Computed values

| Compound | Case | Method | Remark | net Ir deposition per ALD cycle at 400 °C [atoms/nm²] |
|---|---|---|---|---|
| thermal (plasma-free) ALD of Ir on Ir(111), Ir(acac)(CO)₂ + H₂ chemistry | doses: 10 Pa for 2 s then 100 Pa for 10 s, with 5 s purges, acac: acetylacetonate | a mean-field microkinetic model on rev-vdW-DF2 (worse than guessing on published processes) | this model missed its lab check; the model has no sink for the precursor's carbon, so any that stays limits growth; unlimited, CVD-like growth from an endless supply of gas, with solid C favoured | 11 |